GeSe with an amorphous structure, reaction Ge-Se + NH3 → Ge-NH2 + H-Se of one molecule with one Ge-Se bond, product state, one 2.51 Å Ge–Se bond chosen for a low-energy product, attacked Ge bonded to 3 Se, leaving Se bonded to 2 Ge at 101° to the reacting bond by r2SCAN+rVV10 (remark: a learned potential made the glass; other bonds change too; the attacked bond doesn't fully break) → r(Ge_attacked–Se_leaving) 2.86 Å, distance of the molecule's nitrogen atom from the attacked germanium atom 2.14 Å, distance between the N of the molecule and the transferred H 4.11 Å, interatomic distance between the departing Se and the migrating H 1.47 Å